Simulation summary

Task: estimate the LDA on PBEsol geometries result for Al randomly substituted for Cu in copper dialuminide in I4/mcm (c = 2.9/100 per lattice site, or 9% relative to Cu sites only).
Answer: DOS at EF 0.32 states/(eV atom)

Q: What does PBEsol on rescaled r²SCAN geometries give for a freestanding [100]-oriented nanowire, 0.76 nm in diameter, of tungsten in Im-3m (9 atoms per unit cell)?
A: The DOS at EF is 1.03 states/(eV atom).

Q: What does RPBE on rescaled r²SCAN geometries give for a freestanding 0.84 nm thick membrane with (10-10) surface orientation, made of molybdenum phosphide in P-6m2 (6-atomic-layer slab, asymmetric termination, ordered Cl adsorption on the P-terminated top side at a coverage of 9.7 × 10¹⁴ atoms/cm²)?
A: The N(EF) per atom of the conductor is 0.721 states/(eV atom).

Task: estimate the RPBE on rescaled r²SCAN geometries result for a freestanding 2.34 nm thick membrane with (110) surface orientation, made of tantalum in Im-3m (10-layer slab).
Answer: DOS at EF 1.38 states/(eV atom)

Task: estimate the DFT-PBEsol result for antisite disorder in OsAl in Pm-3m (long-range order parameter 0.00, where 1 is ordered and 0 random) (remark: run without spin, though such a defect may be magnetic; the lattice partly rebuilt itself on relaxing; a cell changed shape, which a film might not allow).
Answer: DOS at EF 0.59 states/(eV atom) and energy per atom relative to the perfect crystal 0.230 eV per atom

Q: What does DFT-PBEsol give for a freestanding 0.8 nm thick membrane with (110) surface orientation, made of cobalt aluminide in Pm-3m (4 atomic layers thick, top surface covered by an ordered oxygen overlayer at 8.9 atoms nm⁻²)?
A: The N(EF) per atom of the conductor is 0.764 states/(eV atom).

Q: What does DFT-PBEsol give for Si randomly substituted for Ti in titanium monosilicide in Pnma (c = 3.1/100 per lattice site, or 6% relative to Ti sites only)?
A: The DOS at EF is 0.40 states/(eV atom).

Task: estimate the LDA on PBEsol geometries result for randomly placed interstitial N atoms in NiSi2 in Fm-3m (2.9 per 100 lattice sites).
Answer: DOS at EF 0.27 states/(eV atom)

Task: estimate the r²SCAN on PBEsol geometries result for P randomly substituted for Si in molybdenum disilicide in I4/mmm (c = 12.2/100 per lattice site, or 18% relative to Si sites only).
Answer: DOS at EF 0.24 states/(eV atom)

Task: estimate the RPBE on rescaled r²SCAN geometries result for a freestanding [2-1-10]-oriented nanowire, 0.6 nm in diameter, of tungsten carbide in P-6m2 (8-atom W₄C₄ repeat unit).
Answer: DOS at EF 0.591 states/(eV atom)

Q: What does r²SCAN on PBEsol geometries give for randomly placed Sc vacancies in Al2Sc in Fd-3m (5.9 per 100 lattice sites, or 18% of the Sc sites)?
A: The DOS at EF is 0.52 states/(eV atom).

Q: What does DFT-PBEsol give for randomly distributed H interstitials in iridium in Fm-3m (concentration of 5.8 per 100 host sites)?
A: The DOS at EF is 0.84 states/(eV atom).

Task: estimate the PBEsol on rescaled r²SCAN geometries result for a free-standing 1.05 nm thick (110) film of RhAl in Pm-3m (5 atomic layers).
Answer: DOS at EF 0.330 states/(eV atom)

Q: What does RPBE on rescaled r²SCAN geometries give for a freestanding 0.73 nm thick membrane with (11-20) surface orientation, made of tantalum nitride in P-6m2 (5-layer slab) (remark: functionals differ widely on its moments)?
A: The DOS at EF is 0.333 states/(eV atom).

Task: estimate the PBEsol on rescaled r²SCAN geometries result for a freestanding 1.12 nm thick membrane with (111) surface orientation, made of cobalt disilicide in Fm-3m (atomic layers: 11, termination: Si on both faces, as-cut spacing to next Si layer: 1.53 Å).
Answer: DOS at EF 0.447 states/(eV atom)

Task: estimate the DFT-PBEsol result for site-exchange disorder in niobium trialuminide in I4/mmm (D0₂₂ long-range order S = 0.89, where S = 1 is the ordered compound and S = 0 the random solid solution).
Answer: DOS at EF 0.27 states/(eV atom) and energy per atom relative to the perfect crystal 0.090 eV per atom

Q: What does PBEsol on rescaled r²SCAN geometries give for a freestanding 0.83 nm thick membrane with (100) surface orientation, made of iridium monosilicide in Pnma (9-atomic-layer slab, Si-terminated on both sides, unrelaxed spacing of 1.00 Å to the subsurface Ir layer)?
A: The DOS at EF is 0.547 states/(eV atom).

Task: estimate the PBEsol + non-self-consistent spin-orbit coupling on rescaled r²SCAN geometries result for a freestanding [110]-oriented nanowire, 0.86 nm in diameter, of rhodium silicide in P2₁3 (30-atom Rh₁₅Si₁₅ repeat unit) (remark: functionals differ widely on its moments).
Answer: DOS at EF 0.526 states/(eV atom)

Q: What does RPBE on rescaled r²SCAN geometries give for a free-standing 0.48 nm diameter [110] nanowire of WSi2 in I4/mmm (6 atoms per repeat, as W2Si4) (remark: partly reconstructed from the ideal cut; run without spin, though it may be magnetic)?
A: The DOS at EF is 0.588 states/(eV atom).

Task: estimate the DFT-PBEsol result for Cl randomly substituted for N in ditungsten nitride in I4₁/amd (c = 12.0/100 per lattice site, or 36% relative to N sites only) (remark: the lattice partly rebuilt itself on relaxing; a cell changed shape, which a film might not allow; not fully relaxed).
Answer: DOS at EF 0.49 states/(eV atom)

Task: estimate the RPBE on rescaled r²SCAN geometries result for a freestanding [100]-oriented nanowire, 0.99 nm in diameter, of niobium phosphide in I4₁md (16-atom Nb₈P₈ repeat unit) (remark: another spin state competes).
Answer: DOS at EF 0.707 states/(eV atom)

Task: estimate the DFT-PBEsol result for P randomly substituted for Al in aluminum in Fm-3m (concentration of 2.9 per 100 host sites).
Answer: DOS at EF 0.40 states/(eV atom)

Q: What does r²SCAN on PBEsol geometries give for W randomly substituted for Ta in tantalum carbide in Fm-3m (c = 2.9/100 per lattice site, or 6% relative to Ta sites only)?
A: The DOS at EF is 0.31 states/(eV atom).

Task: estimate the DFT-PBEsol result for randomly distributed B interstitials in titanium in P6₃/mmc (concentration of 6.2 per 100 host sites).
Answer: DOS at EF 1.0 states/(eV atom)

Task: estimate the DFT-PBEsol result for antisite disorder in PtSi in Pnma (long-range order parameter 0.50, where 1 is ordered and 0 random) (remark: the perfect host distorts too; the lattice partly rebuilt itself on relaxing; a cell changed shape, which a film might not allow; not fully relaxed).
Answer: DOS at EF 0.31 states/(eV atom) and energy per atom relative to the perfect crystal 0.244 eV per atom

Q: What does PBEsol on rescaled r²SCAN geometries give for a free-standing 0.43 nm diameter [111] nanowire of RuSi in Pm-3m (6 atoms per repeat, as Ru3Si3)?
A: The DOS at EF is 0.869 states/(eV atom).

Task: estimate the LDA on PBEsol geometries result for site-exchange disorder in AlIr in Pm-3m (degree of long-range order η = 0.75, 1 for perfect order, 0 for a random alloy) (remark: a cell changed shape, which a film might not allow).
Answer: DOS at EF 0.34 states/(eV atom) and energy per atom relative to the perfect crystal 0.236 eV per atom

Task: estimate the DFT-PBEsol result for site-exchange disorder in trimolybdenum silicide in Pm-3n (degree of long-range order η = 0.50, 1 for perfect order, 0 for a random alloy).
Answer: DOS at EF 0.63 states/(eV atom) and energy per atom relative to the perfect crystal 0.236 eV per atom

Task: estimate the PBEsol on rescaled r²SCAN geometries result for a freestanding [111]-oriented nanowire, 0.98 nm in diameter, of cobalt monosilicide in P2₁3 (54-atom Co₂₇Si₂₇ repeat unit) (remark: partly reconstructed from the ideal cut).
Answer: DOS at EF 0.664 states/(eV atom)

Q: What does LDA on PBEsol geometries give for Co₈₀Si₂₀ as a non-crystalline solid (melt-quenched, begun with parallel moments) (remark: a learned potential made the glass)?
A: The DOS at EF is 1.1 states/(eV atom).

Task: estimate the DFT-PBEsol result for site-exchange disorder in zirconium trialuminide in I4/mmm (D0_23 structure, long-range order parameter S = 0.90 (1 = ordered, 0 = random)).
Answer: DOS at EF 0.33 states/(eV atom) and energy per atom relative to the perfect crystal 0.068 eV per atom

Q: What does DFT-PBEsol give for randomly distributed O interstitials in titanium trialuminide in I4/mmm (DO22 structure, 12.0 defects/100 lattice sites)?
A: The DOS at EF is 0.47 states/(eV atom).